Simulation summary

| crystal | symmetry | theory | energy of mixing from MgYCuP2 and MgYCuAs2 in the P3m1 structure [meV/atom] |
|---|---|---|---|
| monoclinic Mg$_{2}$Y$_{2}$Cu$_{2}$AsP$_{3}$ | #8 | r²SCAN+D3(BJ)-ATM | 8.516 |